First-principles data

formula; space group; case; functional; cell volume per atom [A^3/atom]
V12Ga2SiGe; Fm-3; -; PBEsol; 13.1
Mg₃InSn₄; Pmmm; -; PBEsol; 23.9
TiMo2SnS8; P2/m; at 4 GPa; LDA; 16.8
ordered PtGe₀.₄Si₀.₆; P2/m; pressure: 4.5 GPa; PBEsol; 15.7